Formula  Space group  Case  Method  Result
YCoAl5  P4/mmm  spin-orbit: if heavy  DFT-r2SCAN  lowest principal value of ρ_e-ph at 300 K from r2SCAN with any correction for spin-orbit interaction 7.66 micro-ohm cm; resistivity anisotropy ρ_max/ρ_min (r2SCAN, with any spin-orbit correction) 3.29; phonon-limited resistivity at 77 K from the Ziman formula (r2SCAN, including any spin-orbit correction) 0.96 micro-ohm cm; temperature coefficient of the phonon-limited resistivity at 300 K (r2SCAN, with any spin-orbit correction) 0.396 % per K; Drude relaxation time at 300 K (r2SCAN, with any spin-orbit correction) 24.5 fs; plasma frequency (r2SCAN, with any SOC correction) 4.47 eV
monoclinic As₂SeS₂  P2₁/c  -  r2SCAN+rVV10  crystallographic density D_x 4.04 g/cm3; decomposition energy ΔE_d (compound minus competing phases) 20 meV atom⁻¹; cohesive energy per atom 3.15 eV per atom